Simulation summary

tetragonal NbZrSi [I4/mmm] by PET-OMAD, Reuss's bound at 300 K (on a structure that the potential relaxed and DFT didn't) -> Reuss bulk modulus at 300 K from a machine-learning interatomic potential 135 GPa
YRhP [P63/mmc] by PET-OMAD, Reuss's bound at 300 K, on a structure that the potential relaxed and DFT didn't -> Reuss bulk modulus at 300 K from a machine-learning interatomic potential 121.2 GPa
hexagonal Zr2Hf [P6/mmm] by PET-OMAD, Reuss's bound at 300 K (on a structure that the potential relaxed and DFT didn't) -> Reuss bulk modulus at 300 K from a machine-learning interatomic potential 87 GPa
orthorhombic TlPd5P3 [Cmcm] by a learned potential, Reuss's bound at 300 K, on a structure that the potential relaxed and DFT didn't -> Reuss bulk modulus at 300 K from a machine-learning interatomic potential 116.5 GPa
cubic La4As3 [I-43d] by a learned potential, Reuss's bound at 300 K, on a structure that the potential relaxed and DFT didn't -> Reuss bulk modulus at 300 K from a machine-learning interatomic potential 67.9 GPa
tetragonal Pd2TbP2 [I4/mmm] by a learned potential, Reuss's bound at 300 K, on a structure that the potential relaxed and DFT didn't -> Reuss bulk modulus at 300 K from a machine-learning interatomic potential 141.2 GPa
hexagonal Zr5CSb3 [P63/mcm] by a learned potential, Reuss's bound at 300 K, on a structure that the potential relaxed and DFT didn't -> Reuss bulk modulus at 300 K from a machine-learning interatomic potential 127.5 GPa
monoclinic Cu6MgPr2 [C2/m] by a learned potential, Reuss's bound at 300 K, on a structure that the potential relaxed and DFT didn't -> Reuss bulk modulus at 300 K from a machine-learning interatomic potential 74.5 GPa